First-principles data

| formula | system | functional | remark | E_seg relative to the most stable bulk Cu site (negative = bound) [eV] |
|---|---|---|---|---|
| Mn diffusion along the Σ9 (111)/(-1-15)[1-10] asymmetric tilt grain boundary in fcc Cu | - | PBEsol | the same calculation in r2SCAN missed its lab check; metastable, as the host can rebuild around the defect | -0.16 |
| Ru diffusion along the coincidence interface of Cu(111) with Ru(0001) | matched at 13:12 surface cells, rotated by 16.1°, Ru strained by -2.7% and -2.7% | PBEsol | the same calculation in r2SCAN missed its lab check; an idealized interface | -0.43 |